{"compound": "sphalerite-type CdTe", "system": "Sb_Te defect", "method": "DD-RSH-CAM", "closest antimony–cadmium distance, charge state +1 [Å]": 2.82, "off-center distance of the Sb dopant, charge state +1 [Å]": 0.71, "closest antimony–cadmium distance, charge state 0 [Å]": 2.76, "off-center distance of the Sb dopant, charge state 0 [Å]": 0.04}